DFT results

Formula  Symmetry  Theory  Result
triclinic C$_{16}$LaTa$_{8}$Ti$_{7}$  P$\bar{1}$, triclinic  r2SCAN  crystallographic density D$_{x}$ 9.78 g/cm^3; decomposition energy (negative if stable) 142 meV atom⁻¹; atomization energy per atom 7.66 eV per atom; density of states at the Fermi energy 0.30 per eV per atom
trigonal I$_{2}$La$_{2}$Sb  P$\bar{3}$m1, trigonal  vdW-DF3-opt2  crystallographic density D$_{x}$ 5.63 g/cm^3; decomposition energy (negative if stable) -21 meV atom⁻¹; density of states at the Fermi energy 0.39 per eV per atom
triclinic AlAsMg$_{2}$N$_{4}$  P1, triclinic  r2SCAN  crystallographic density D$_{x}$ 3.71 g/cm^3; decomposition energy (negative if stable) 35 meV atom⁻¹; atomization energy per atom 4.49 eV per atom
tetragonal Bi$_{2}$LaLi  P4/nmm, tetragonal  r2SCANh  crystallographic density D$_{x}$ 8.17 g/cm^3; decomposition energy (negative if stable) -13 meV atom⁻¹
rhombohedral Ag$_{7}$In$_{6}$  R$\bar{3}$m, rhombohedral  r2SCAN  crystallographic density D$_{x}$ 8.92 g/cm^3; decomposition energy (negative if stable) 47 meV atom⁻¹; atomization energy per atom 2.67 eV per atom; density of states at the Fermi energy 0.33 per eV per atom
monoclinic Cu$_{2}$K$_{2}$S$_{4}$Th  C2/m, monoclinic  r2SCAN  crystallographic density D$_{x}$ 4.51 g/cm^3; decomposition energy (negative if stable) 1 meV atom⁻¹; atomization energy per atom 4.45 eV per atom
B2 RhSc  -  r2SCAN  crystallographic density D$_{x}$ 7.42 g/cm^3; atomization energy per atom 5.81 eV per atom; density of states at the Fermi energy 0.272 per eV per atom
triclinic BiMoO$_{4}$  P$\bar{1}$, triclinic  r2SCAN  crystallographic density D$_{x}$ 7.62 g/cm^3; decomposition energy (negative if stable) 73 meV atom⁻¹; atomization energy per atom 4.98 eV per atom
Mg2CdZn2Se5  Imm2  r2SCAN+rVV10  crystallographic density D$_{x}$ 4.57 g/cm^3; decomposition energy (negative if stable) 21 meV atom⁻¹; atomization energy per atom 3.23 eV per atom
tetragonal Au$_{2}$Y  I4/mmm, tetragonal  r2SCAN+rVV10  crystallographic density D$_{x}$ 13.02 g/cm^3; atomization energy per atom 4.90 eV per atom; density of states at the Fermi energy 0.341 per eV per atom
tetragonal AsMgNa  P4/nmm, tetragonal  r2SCAN  crystallographic density D$_{x}$ 2.96 g/cm^3; decomposition energy (negative if stable) -96 meV atom⁻¹; atomization energy per atom 2.68 eV per atom
rhombohedral K$_{6}$PdSn$_{2}$  R$\bar{3}$m, rhombohedral  r2SCAN  crystallographic density D$_{x}$ 2.71 g/cm^3; decomposition energy (negative if stable) 57 meV atom⁻¹; atomization energy per atom 1.93 eV per atom; density of states at the Fermi energy 0.32 per eV per atom
orthorhombic Fe$_{3}$Ga$_{3}$Mn$_{2}$  Pmmm, orthorhombic  r2SCAN  crystallographic density D$_{x}$ 7.80 g/cm^3; decomposition energy (negative if stable) 47 meV atom⁻¹; atomization energy per atom 3.76 eV per atom; density of states at the Fermi energy 0.51 per eV per atom
rhombohedral AsBrSr$_{2}$  R$\bar{3}$m, rhombohedral  r2SCAN  crystallographic density D$_{x}$ 4.12 g/cm^3; decomposition energy (negative if stable) -40 meV atom⁻¹; atomization energy per atom 3.79 eV per atom
triclinic Ni$_{5}$Pt$_{6}$  P1, triclinic  r2SCAN  crystallographic density D$_{x}$ 16.38 g/cm^3; decomposition energy (negative if stable) 48 meV atom⁻¹; atomization energy per atom 5.30 eV per atom; density of states at the Fermi energy 0.79 per eV per atom
Ba3SnO4  P21/c  r2SCAN  crystallographic density D$_{x}$ 5.79 g/cm^3; decomposition energy (negative if stable) 60 meV atom⁻¹; atomization energy per atom 5.06 eV per atom